First-principles data

Task: estimate the MACE-MPA-0 (machine-learned potential) result for SrHfO3 in Imma.
Answer: V/N 13.9 Å³ per atom

Task: estimate the r2SCAN result for a two-dimensional crystal of ordered W0.5Mo0.5Te2.
Answer: ionisation energy 4.97 eV

Q: What does HSE06 give for Na3SbS4 in I-43m?
A: The computed electronic band gap is 3.13 eV.

Q: What does PBEsol give for Ti2CN in P4/mmm (at a pressure of 4 GPa)?
A: The ΔV/V0 is -1.361 %.

Q: What does PBEsol give for Sn3HfO8 in Pmmm?
A: The CBM effective mass is 0.25 mₑ.

Task: estimate the SCAN result for MoPd2NiGe2 in P-4m2.
Answer: DOS near EF (about ±0.2 eV) 1.001 states/eV per atom

Q: What does PBEsol give for HfZr2NbO8 in Pmm2 (biaxial ε∥ = -1%, (001) plane) (remark: doubtful)?
A: The DOS near EF (about ±0.4 eV) is 0.262 states/eV per atom.

Task: estimate the rev-vdW-DF2 result for MoTaSe4 in P-6m2 (at 1.5 GPa).
Answer: DOS near EF (about ±0.2 eV) 0.445 states/eV per atom

Task: estimate the PBE result for RbMgNdHg in F-43m (remark: not the ground state; doubtful: the cells may be in different spin or electronic states, so their differences needn't come from the stated change).
Answer: magnetic moment 1.03 Bohr magnetons per atom

Q: What does r2SCAN give for SrCuSb in P63/mmc (uniaxial [0001] strain of +2%, laterally clamped) (remark: doubtful)?
A: The DOS near EF (about ±0.2 eV) is 0.055 states/eV per atom.

Task: estimate the revPBE result for Ni3Co3Al2 in P-6m2 (in the Ir3Co3Al2 lattice).
Answer: DOS near EF (about ±0.2 eV) 1.479 states/eV per atom, near-EF spin polarization -75.27 % and maximum local spin moment 1.402 μ_B

Q: What does LDA give for HfSnO4 in Pm?
A: The theoretical density is 9.170 g/cm^3 and the average nearest-neighbour interatomic distance is 2.029 Å.